DFT results

With r²SCAN, we obtain for an O atom (bonded to 3 In; 1.71 Å from the defect) at an O vacancy holding two H (charge +2; as one H on metal and a hydroxyl; the missing O was bonded to 3 In and 1 Ga; nearest metals Ga at 2.0 Å, In at 2.1 Å, In at 2.2 Å, In at 2.4 Å and In at 3.6 Å) in amorphous In-Ga oxide (In:Ga = 3:1) (remark: such values missed their lab check; a learned potential made the glass) a NQCC C_Q for ¹⁷O of 4.08 MHz and a quadrupolar asymmetry parameter η$_Q$ of 0.59.
With HSE06 on r²SCAN geometries, we obtain for an O atom (bonded to 2 In, 1 Ga and 1 Zn; 3.44 Å from the defect) at interstitial H (charge +1; as a hydroxyl; nearest metals Zn at 2.3 Å, In at 2.4 Å, Ga at 2.6 Å, In at 2.6 Å and Ga at 2.8 Å) in amorphous 1:2:1 indium-gallium-zinc oxide (remark: such values missed their lab check; a learned potential made the glass) a NQCC C_Q for ¹⁷O of 1.25 MHz.
Calculations on an O atom (bonded to 2 In and 2 Zn; 3.83 Å from the defect) at an O vacancy (charge +2; the missing O was bonded to 2 In and 2 Zn; nearest metals In at 2.2 Å, Zn at 2.2 Å, In at 2.3 Å, Zn at 2.8 Å and Zn at 3.4 Å) in amorphous In-Zn oxide (In:Zn = 1:2) with r²SCAN (remark: such values missed their lab check; a learned potential made the glass) yield a NQCC C_Q for ¹⁷O of 1.59 MHz and a quadrupolar asymmetry parameter η$_Q$ of 0.70.
With r²SCAN, we obtain for an O atom (bonded to 2 Ga and 1 Zn; 3.41 Å from the defect) at an O vacancy (charge 0; the missing O was bonded to 2 Ga and 1 Zn; nearest metals Ga at 1.6 Å, Ga at 1.6 Å, Zn at 2.3 Å, Ga at 2.9 Å and Ga at 3.2 Å) in amorphous gallium zinc oxide with an atomic Ga:Zn ratio of 5:1 (remark: such values missed their lab check; a learned potential made the glass) a NQCC C_Q for ¹⁷O of 5.98 MHz and a quadrupolar asymmetry parameter η$_Q$ of 0.17.
With r²SCAN, we obtain for an O atom (of a hydroxyl; neighbours In at 2.16 Å (which has 6 O), In at 2.27 Å (6 O), In at 2.32 Å (6 O); H at 0.991 Å; 0.99 Å from the defect) at interstitial H (charge -1; as a hydroxyl; nearest metals In at 2.5 Å, In at 2.7 Å, In at 2.7 Å, In at 2.7 Å and In at 2.8 Å) in amorphous indium gallium oxide with an atomic In:Ga ratio of 2:1 (remark: such values missed their lab check; a learned potential made the glass; metals trap two of the electrons, and in HSE06 such forms are almost never as stable as charge +1; includes a lasting rearrangement of the glass) a NQCC C_Q for ¹⁷O of -4.37 MHz and a quadrupolar asymmetry parameter η$_Q$ of 0.59.
With HSE06 on r²SCAN geometries, we obtain for an O atom (bonded to 3 In and 1 Zn at 2.08 to 2.17 Å) in amorphous In-Zn oxide (In:Zn = 5:1) (defect-free, quenched sample 4) (remark: such values missed their lab check; a learned potential made the glass) a NQCC C_Q for ¹⁷O of 2.94 MHz.
With HSE06 on r²SCAN geometries, we obtain for an O atom (bonded to 1 In and 2 Ga; 3.18 Å from the defect) at an O vacancy with one H 3.3 Å away (charge -1; as H on metal; the missing O was bonded to 1 In and 2 Ga; the metals nearest to the vacant site are In at 1.5 Å, Ga at 1.7 Å, Ga at 2.7 Å, Ga at 3.5 Å and In at 3.7 Å) in amorphous indium gallium oxide with an atomic In:Ga ratio of 1:1 (remark: such values missed their lab check; a learned potential made the glass; metals trap two of the electrons, and in HSE06 such forms are almost never as stable as charge +1) a NQCC C_Q for ¹⁷O of 4.52 MHz.
Calculations on an O atom (bonded to 1 In and 2 Zn; 2.04 Å from the defect) at an O vacancy (charge +2; the missing O was bonded to 1 In and 3 Zn; nearest metals Zn at 2.0 Å, Zn at 2.5 Å, In at 2.5 Å, Zn at 2.9 Å and Zn at 3.2 Å) in InGaZnO$_4$ (amorphous, low density, 4.75 g/cm³) with HSE06 on r²SCAN geometries (remark: such values missed their lab check; a learned potential made the glass) yield a NQCC C_Q for ¹⁷O of 5.15 MHz.
With r²SCAN, we obtain for an O atom (bonded to 4 Zn; 2.75 Å from the defect) at an O vacancy with one H 2.7 Å away (charge -1; as H on metal; the missing O was bonded to 4 Zn; the metals nearest to the vacant site are Zn at 1.6 Å, Zn at 1.7 Å, Zn at 1.7 Å, Zn at 2.8 Å and Zn at 3.1 Å) in amorphous indium zinc oxide with an atomic In:Zn ratio of 1:5 (remark: such values missed their lab check; a learned potential made the glass; metals trap two of the electrons, and in HSE06 such forms are almost never as stable as charge +1; the sign means little, as η is near 1) a NQCC C_Q for ¹⁷O of 0.97 MHz and a quadrupolar asymmetry parameter η$_Q$ of 0.94.
Calculations on an O atom (bonded to 2 In and 2 Ga; 2.89 Å from the defect) at an O vacancy holding one H (charge +1; as H on metal; the missing O was bonded to 1 In and 2 Ga; nearest metals Ga at 1.7 Å, In at 2.1 Å, Ga at 2.3 Å, Ga at 3.2 Å and Ga at 3.4 Å) in amorphous indium gallium oxide with an atomic In:Ga ratio of 1:5 with HSE06 on r²SCAN geometries (remark: such values missed their lab check; a learned potential made the glass) yield a NQCC C_Q for ¹⁷O of -3.24 MHz.
Calculations on an O atom (bonded to 2 In and 1 Ga; 3.98 Å from the defect) at an O vacancy holding one H (charge +1; as H on metal; the missing O was bonded to 4 In; nearest metals In at 2.1 Å, In at 2.2 Å, In at 2.3 Å, In at 2.8 Å and In at 3.8 Å) in amorphous 4:1:1 indium-gallium-zinc oxide with HSE06 on r²SCAN geometries (remark: such values missed their lab check; a learned potential made the glass) yield a NQCC C_Q for ¹⁷O of 5.54 MHz.
Calculations on an O atom (bonded to 3 Ga at 1.84 to 2.11 Å) in amorphous indium gallium oxide with an atomic In:Ga ratio of 1:2 (melt-quench model no. 7, without defects) with r²SCAN (remark: such values missed their lab check; a learned potential made the glass) yield a NQCC C_Q for ¹⁷O of 4.50 MHz and a quadrupolar asymmetry parameter η$_Q$ of 0.64.
Calculations on an O atom (bonded to 3 Ga at 1.83 to 2.03 Å) in amorphous form of Ga$_2$O$_3$ (melt-quench model no. 5, without defects) with HSE06 on r²SCAN geometries (remark: such values missed their lab check; a learned potential made the glass) yield a NQCC C_Q for ¹⁷O of 4.91 MHz.
Calculations on an O atom (bonded to 2 Ga and 1 Zn at 1.83 to 1.99 Å) in amorphous 1:3:6 indium-gallium-zinc oxide (melt-quench model no. 7, without defects) with r²SCAN (remark: such values missed their lab check; a learned potential made the glass) yield a NQCC C_Q for ¹⁷O of 5.37 MHz and a quadrupolar asymmetry parameter η$_Q$ of 0.76.
With HSE06 on r²SCAN geometries, we obtain for an O atom (bonded to 3 In and 1 Zn; to 2 In and 1 Zn without the defect; 3.00 Å from the defect) at an O vacancy holding one H (charge -1; as H on metal; the missing O was bonded to 3 In; nearest metals In at 1.9 Å, In at 2.0 Å, In at 2.7 Å, Zn at 3.0 Å and Zn at 3.1 Å) in amorphous indium zinc oxide with an atomic In:Zn ratio of 2:1 (remark: such values missed their lab check; a learned potential made the glass; it may ionize in a larger cell; metals trap two of the electrons, and in HSE06 such forms are almost never as stable as charge +1) a NQCC C_Q for ¹⁷O of 3.33 MHz.
Calculations on an O atom (bonded to 2 Ga and 1 Zn; to 3 Ga without the defect; 2.54 Å from the defect) at an O vacancy (charge 0; the missing O was bonded to 2 In, 1 Ga and 1 Zn; nearest metals Zn at 1.4 Å, In at 1.8 Å, In at 2.3 Å, Ga at 2.7 Å and Ga at 3.8 Å) in amorphous 2:3:1 indium-gallium-zinc oxide with r²SCAN (remark: such values missed their lab check; a learned potential made the glass; the sign means little, as η is near 1) yield a NQCC C_Q for ¹⁷O of 3.42 MHz and a quadrupolar asymmetry parameter η$_Q$ of 0.98.
Calculations on an O atom (bonded to 3 In; 3.16 Å from the defect) at an O vacancy with one H 3.4 Å away (charge -1; as H on metal; the missing O was bonded to 3 In and 1 Zn; the metals nearest to the vacant site are Zn at 1.6 Å, In at 1.9 Å, In at 1.9 Å, In at 2.8 Å and In at 3.4 Å) in amorphous indium zinc oxide with an atomic In:Zn ratio of 1:1 with r²SCAN (remark: such values missed their lab check; a learned potential made the glass; it may ionize in a larger cell; metals trap two of the electrons, and in HSE06 such forms are almost never as stable as charge +1) yield a NQCC C_Q for ¹⁷O of 5.31 MHz and a quadrupolar asymmetry parameter η$_Q$ of 0.18.
With r²SCAN, we obtain for an O atom (bonded to 2 In and 1 Zn; 3.11 Å from the defect) at an O vacancy with two H 2.1 and 4.1 Å away (charge +2; as one H on metal and a hydroxyl; the missing O was bonded to 1 In and 2 Ga; the metals nearest to the vacant site are Ga at 2.4 Å, In at 2.5 Å, Ga at 2.6 Å, In at 3.2 Å and In at 3.3 Å) in amorphous 3:2:1 indium-gallium-zinc oxide (remark: such values missed their lab check; a learned potential made the glass) a NQCC C_Q for ¹⁷O of 5.20 MHz and a quadrupolar asymmetry parameter η$_Q$ of 0.51.
Calculations on an O atom (bonded to 1 Ga and 2 Zn; to 2 In and 1 Zn without the defect; 2.71 Å from the defect) at interstitial H (charge -1; as a hydroxyl; nearest metals Zn at 2.3 Å, Zn at 2.4 Å, Zn at 2.5 Å, Zn at 2.6 Å and In at 2.8 Å) in amorphous In-Ga-Zn oxide (In:Ga:Zn = 2:1:3) with r²SCAN (remark: such values missed their lab check; a learned potential made the glass; metals trap two of the electrons, and in HSE06 such forms are almost never as stable as charge +1; includes a lasting rearrangement of the glass) yield a NQCC C_Q for ¹⁷O of -3.02 MHz and a quadrupolar asymmetry parameter η$_Q$ of 0.50.
With LAK on r²SCAN geometries, we obtain for an O atom (of a hydroxyl; neighbours In at 2.08 Å (which has 3 O), In at 2.21 Å (6 O), In at 2.43 Å (5 O); H at 1.017 Å; 1.02 Å from the defect) at interstitial H (charge -1; as a hydroxyl; nearest metals In at 2.6 Å, In at 2.6 Å, In at 2.7 Å, In at 2.8 Å and In at 3.1 Å) in amorphous In-Ga-Zn oxide (In:Ga:Zn = 10:1:1) (remark: such values missed their lab check; a learned potential made the glass; it may ionize in a larger cell; metals trap two of the electrons, and in HSE06 such forms are almost never as stable as charge +1) a NQCC C_Q for ¹⁷O of -4.21 MHz and a quadrupolar asymmetry parameter η$_Q$ of 0.33.
Calculations on an O atom (bonded to 2 In and 2 Zn; 2.67 Å from the defect) at an O vacancy (charge 0; the missing O was bonded to 2 In and 1 Zn; nearest metals In at 1.9 Å, Zn at 2.3 Å, Zn at 2.6 Å, In at 2.7 Å and Zn at 3.2 Å) in amorphous 2:1:2 indium-gallium-zinc oxide with LAK on r²SCAN geometries (remark: such values missed their lab check; a learned potential made the glass; it may ionize in a larger cell) yield a NQCC C_Q for ¹⁷O of 3.16 MHz.
Calculations on an O atom (bonded to 2 In and 1 Ga at 1.87 to 2.23 Å) in amorphous 1:3:2 indium-gallium-zinc oxide (melt-quench model no. 8, without defects) with HSE06 on r²SCAN geometries (remark: such values missed their lab check; a learned potential made the glass) yield a NQCC C_Q for ¹⁷O of 5.99 MHz.
With r²SCAN, we obtain for an O atom (bonded to 1 In and 2 Ga at 1.82 to 2.18 Å) in amorphous 1:4:1 indium-gallium-zinc oxide (melt-quench model no. 8, without defects) (remark: such values missed their lab check; a learned potential made the glass) a NQCC C_Q for ¹⁷O of 5.20 MHz and a quadrupolar asymmetry parameter η$_Q$ of 0.30.
With r²SCAN, we obtain for an O atom (bonded to 4 Zn; 3.01 Å from the defect) at an O vacancy holding one H (charge +1; as H on metal; the missing O was bonded to 5 Zn; nearest metals Zn at 2.1 Å, Zn at 2.1 Å, Zn at 2.4 Å, Zn at 2.4 Å and Zn at 2.8 Å) in amorphous gallium zinc oxide with an atomic Ga:Zn ratio of 1:5 (remark: such values missed their lab check; a learned potential made the glass) a NQCC C_Q for ¹⁷O of -3.10 MHz and a quadrupolar asymmetry parameter η$_Q$ of 0.28.
With HSE06 on r²SCAN geometries, we obtain for an O atom (bonded to 2 Ga and 1 Zn at 1.85 to 1.97 Å) in amorphous gallium zinc oxide with an atomic Ga:Zn ratio of 2:1 (melt-quench model no. 5, without defects) (remark: such values missed their lab check; a learned potential made the glass) a NQCC C_Q for ¹⁷O of 5.38 MHz.
With LAK on r²SCAN geometries, we obtain for an O atom (bonded to 3 In and 1 Zn; 3.67 Å from the defect) at interstitial H (charge +1; as a hydroxyl; nearest metals In at 2.7 Å, In at 2.8 Å, Zn at 2.9 Å, Zn at 2.9 Å and Ga at 3.1 Å) in amorphous 1:1:2 indium-gallium-zinc oxide (remark: such values missed their lab check; a learned potential made the glass) a NQCC C_Q for ¹⁷O of -2.01 MHz.
Calculations on an O atom (bonded to 2 Ga and 1 Zn; 2.53 Å from the defect) at an O vacancy holding one H (charge +1; as H on metal; the missing O was bonded to 1 Ga and 2 Zn; nearest metals Zn at 2.0 Å, Ga at 2.1 Å, Zn at 2.3 Å, Ga at 2.9 Å and Ga at 3.2 Å) in amorphous gallium zinc oxide with an atomic Ga:Zn ratio of 1:1 with HSE06 on r²SCAN geometries (remark: such values missed their lab check; a learned potential made the glass) yield a NQCC C_Q for ¹⁷O of 5.84 MHz.
With HSE06 on r²SCAN geometries, we obtain for an O atom (bonded to 2 Ga and 2 Zn at 1.92 to 2.04 Å) in amorphous gallium zinc oxide with an atomic Ga:Zn ratio of 1:2 (melt-quench model no. 6, without defects) (remark: such values missed their lab check; a learned potential made the glass) a NQCC C_Q for ¹⁷O of 1.66 MHz.
Calculations on an O atom (bonded to 1 In and 3 Zn; 2.99 Å from the defect) at an O vacancy (charge +2; the missing O was bonded to 2 In and 1 Zn; nearest metals In at 2.4 Å, In at 2.4 Å, Zn at 2.7 Å, Zn at 3.0 Å and Zn at 3.4 Å) in amorphous indium zinc oxide with an atomic In:Zn ratio of 1:3 with LAK on r²SCAN geometries (remark: such values missed their lab check; a learned potential made the glass) yield a NQCC C_Q for ¹⁷O of 2.32 MHz.